Computed values

We ran r²SCAN + spin-orbit coupling on electrons in high-pressure clinoenstatite (MgSiO3) (space group C2/c) and found that its thermopower at 900 K for a doping level of 1e+18 cm⁻³ is -527 uV/K, its thermopower at 900 K for a doping level of 1e+19 cm⁻³ is -330 uV/K and its thermopower at 900 K for a doping level of 1e+20 cm⁻³ is -150 uV/K.